{"compound": "Si–Si oxidation reaction between the HO2⁻ anion and the SiH2(SiH3)–SiH3 molecular cluster model of silicon in water", "system": "stepwise oxidation mechanism, +1 explicit H2O, 1 M etchant", "method": "ωB97M-V/SMD//B3LYP-D4", "remark": "this method missed its lab check; the change with temperature is unreliable; with so few waters the barrier may be far off", "Gibbs free energy of activation ΔG‡ at 80 °C for the greatest climb from the reactants or any previously reached minimum [kJ mol⁻¹]": 44.8, "log10(k_Eyring/s⁻¹) per bond at 80 °C with 1 mol/L etchant": 6.2}
{"compound": "Si-Cl bond cleavage in Si(SiH3)3-Cl (cluster model of halogen-etched Si) by aqueous HF2⁻", "system": "no additional explicit waters, 1 M etchant, associative pathway", "method": "ωB97M-V/SMD//B3LYP-D4", "remark": "this method missed its lab check; the change with temperature is unreliable; rough, as its top isn't a saddle; with so few waters the barrier may be far off", "Gibbs free energy of activation ΔG‡ at 80 °C for the greatest climb from the reactants or any previously reached minimum [kJ mol⁻¹]": 30.1, "log10(k_Eyring/s⁻¹) per bond at 80 °C with 1 mol/L etchant": 8.4}
{"compound": "NH3-assisted hydrolysis of the Si–C bond in Si(OSiH3)2(OH)-CH3 (a low-k organosilicate cluster model) in aqueous solution", "system": "plus 3 explicit H2O, etchant conc. 1 M, proceeding associatively", "method": "ωB97M-V/SMD//B3LYP-D4", "remark": "this method missed its lab check; the change with temperature is unreliable", "Gibbs free energy of activation ΔG‡ at 80 °C for the greatest climb from the reactants or any previously reached minimum [kJ mol⁻¹]": 176.2, "log10(k_Eyring/s⁻¹) per bond at 80 °C with 1 mol/L etchant": -13.2}
{"compound": "cleavage of Si-O in Si(GeH3)3-OH by OH⁻ in water, Si(GeH3)3-OH being a cluster model of SiGe", "system": "plus 3 explicit H2O, etchant conc. 1 M, proceeding associatively", "method": "ωB97M-V/SMD//B3LYP-D4", "remark": "this method missed its lab check; the change with temperature is unreliable", "Gibbs free energy of activation ΔG‡ at 80 °C for the greatest climb from the reactants or any previously reached minimum [kJ mol⁻¹]": 55.8, "log10(k_Eyring/s⁻¹) per bond at 80 °C with 1 mol/L etchant": 4.6}